Computed values

compound, symmetry, system, theory, remark, calculated VBM–CBM gap [eV]
triclinic As8GeMg4Sn3, P1, "ε = +2% along [001], all other strain components zero", GLLB-SC, -, 1.38
triclinic C8H12Cl4N4O2V2, P-1, -, rVV10, -, 1.42
orthorhombic ordered Mg0.25Cd0.75O, Pmmm, -1.5% equibiaxial strain in (001), HSE12s, -, 1.51
cubic BiCs2F6, Fm-3m, -, LDA, "doubtful: a missing or small moment may come from starting with too little spin, or none", 0.00